DFT results

Task: estimate the revPBE result for BaSrHf2O6 in P4/mmm (remark: doubtful).
Answer: hole mass (harmonic mean over directions) 1.276 m_e

Q: What does GLLB-SC give for ordered W0.75Mo0.25Te2 in Pmm2 (ε_biax = +3% in the (010) plane)?
A: The hole mass (harmonic mean over directions) is 1.191 m_e.

Q: What does DFT-PBE give for cubic perovskite CsCdF3 in Pm-3m (remark: doubtful)?
A: The hole mass (harmonic mean over directions) is 1.124 m_e.

Task: estimate the RPBE result for zincblende AlAs (ε_biax = -1.6% in the (110) plane).
Answer: hole mass (harmonic mean over directions) 0.230 m_e, energy relative to the unstrained cell 5.612 meV/atom and mean in-plane stress, positive in tension -2.325 GPa

Q: What does rev-vdW-DF2 give for W4S3Se4Te in Cm (uniaxial strain ε = -1.6% along [010])?
A: The hole mass (harmonic mean over directions) is 0.994 m_e, the energy relative to the unstrained cell is 3.324 meV/atom and the uniaxial stress, positive in tension is -3.260 GPa.

Task: estimate the r2SCAN+D3(BJ) result for Cu2S in Pn-3m.
Answer: hole mass (harmonic mean over directions) 0.554 m_e
In the lab, Cu2S (phase not stated) shows a hole mass of 0.7 m_e (300 K).

Q: What does LAK give for PbCdSSe in R3m (ε_biax = -1.5% in the (0001) plane)?
A: The hole mass (harmonic mean over directions) is 0.539 m_e.

Task: estimate the DFT-r2SCAN result for rutile NiF2 in P42/mnm (+1.6% biaxial strain in the (001) plane, other dimensions held) (remark: doubtful).
Answer: hole mass (harmonic mean over directions) 6.529 m_e

Q: What does rSCAN give for a two-dimensional structure of ordered Sn0.25Ge0.75Se (both in-plane lattice constants changed by -0.8%) (remark: doubtful: it relaxed to a cell whose proportions differ from the given one's by over 8%)?
A: The hole mass (harmonic mean over directions) is 0.287 m_e, the energy relative to the unstrained cell is 1.038 meV/atom and the mean in-plane stress, positive in tension is -0.394 N/m.

Task: estimate the DFT (LDA) result for spinel CdGa2O4 in Fd-3m (remark: doubtful).
Answer: hole mass (harmonic mean over directions) 1.367 m_e

Task: estimate the GFN1-xTB (tight binding) result for GeSi2 in Imma (at 6 gigapascals) (remark: doubtful: the gap is so narrow that the bands may be inverted).
Answer: hole mass (harmonic mean over directions) 0.216 m_e

Q: What does DFT-PBE give for Li7Ag2N3 in R-3m?
A: The hole mass (harmonic mean over directions) is 1.450 m_e, the shear modulus (Hill average) is 37.93 GPa, the Young's modulus (Hill average) is 94.85 GPa, the elastic constant C11 is 111.4 GPa and the elastic constant C12 is 29.83 GPa.

Q: What does GLLB-SC give for Li8PbO6 in R-3 (under +2.25% shear between [1-100] and [0001]) (remark: doubtful)?
A: The hole mass (harmonic mean over directions) is 1.984 m_e.

Q: What does mBJ give for In2GaAlS5O in Cm (uniaxial strain ε = -3.6% along [010]) (remark: doubtful)?
A: The hole mass (harmonic mean over directions) is 0.754 m_e.

Task: estimate the DFT-PBEsol result for GaAl3N4 in Cm (-0.5% biaxial strain in the (001) plane).
Answer: hole mass (harmonic mean over directions) 0.687 m_e, energy relative to the unstrained cell 0.685 meV/atom and mean in-plane stress, positive in tension -1.942 GPa

Task: estimate the GFN1-xTB (tight binding) result for a two-dimensional structure of ordered PtSe0.25S1.75 (both in-plane lattice constants changed by +1%).
Answer: hole mass (harmonic mean over directions) 1.728 m_e, energy relative to the unstrained cell 1.823 meV/atom and mean in-plane stress, positive in tension 0.758 N/m

Task: estimate the PBEsol+D3(BJ) result for MgInAlO4 in R3m.
Answer: hole mass (harmonic mean over directions) 2.566 m_e

Q: What does DFT-PBEsol give for MgPbZnS3 in P3m1?
A: The hole mass (harmonic mean over directions) is 0.381 m_e.

Task: estimate the GLLB-SC result for rhombohedral Al4C3 (ε_biax = -1.6% in the (0001) plane).
Answer: hole mass (harmonic mean over directions) 0.768 m_e

Task: estimate the PBE+U result for Ta3VO10 in Amm2 (remark: doubtful).
Answer: hole mass (harmonic mean over directions) 3.545 m_e

Task: estimate the SCAN result for ZrSiC2 in P3m1 (remark: doubtful).
Answer: hole mass (harmonic mean over directions) 0.426 m_e

Q: What does DFT-PBEsol give for In5AlSb6 in P-4m2 (at 6 gigapascals)?
A: The hole mass (harmonic mean over directions) is 0.082 m_e.

Task: estimate the DFT-r2SCAN result for Na2GeO3 in Cmc2_1 (at 15 gigapascals) (remark: doubtful).
Answer: hole mass (harmonic mean over directions) 3.128 m_e

Task: estimate the DFT-r2SCAN result for CSi3O8 in Fmm2 (remark: doubtful).
Answer: hole mass (harmonic mean over directions) 1.488 m_e

Task: estimate the RPBE result for Ga6AlP3As4 in R3m (biaxially strained by +2% in the (0001) plane, cell otherwise fixed).
Answer: hole mass (harmonic mean over directions) 0.175 m_e

Task: estimate the DFT-PBEsol result for NaFeSn2O6 in C2/c (+1.6% biaxial strain in the (001) plane, other dimensions held) (remark: not the ground state; doubtful).
Answer: hole mass (harmonic mean over directions) 7.633 m_e

Q: What does DFT-PBEsol give for Sc2AgCuCl8 in P-4 (ε_biax = +3% in the (110) plane) (remark: doubtful)?
A: The hole mass (harmonic mean over directions) is 6.668 m_e.

Q: What does DFT (LDA) give for LaScY2O6 in R3?
A: The hole mass (harmonic mean over directions) is 1.522 m_e.

Q: What does PBE+D4 give for MgO in P6_3mc?
A: The hole mass (harmonic mean over directions) is 1.073 m_e.

Task: estimate the DFT (LDA) result for KSn2Cl5 in I4/mcm (at 4 GPa) (remark: doubtful).
Answer: hole mass (harmonic mean over directions) 0.837 m_e

Q: What does DFT-PBEsol give for Na2SeO3 in P321?
A: The hole mass (harmonic mean over directions) is 6.293 m_e.

Q: What does DFT-r2SCAN give for CdSn5S6 in Cmm2 (remark: doubtful)?
A: The hole mass (harmonic mean over directions) is 0.328 m_e.